crystal	symmetry	case	method	remark	A_iso(²⁵Mg) [MHz]	b(²⁵Mg) = (A∥ − a)/2 [MHz]
cubic MgO	Fm-3m	phosphorus on the oxygen site (P(O)), charge +2, spin 1/2, about C2 symmetry, nucleus: Mg with 5 O at 1.93 to 2.18 Å and 1 P at 2.41 Å, 2.41 Å from the atom with the most spin, mean of 2 alike	PBEsol on HSE06 geometries	this charge is never the stable one; the isotropic part lacks core polarization	-8.79	-1.75